Simulation summary

formula	space group	experiment	functional	calculated widest gap in the density of states around E_F [eV]	calculated energy separation between the highest filled and lowest empty states [eV]
MgZnO₂	Cm	Mg0.5Zn0.5O (alloy): band gap = 4.5 eV (film, metastable solid solution)	HSE06@PBE	3.484	3.484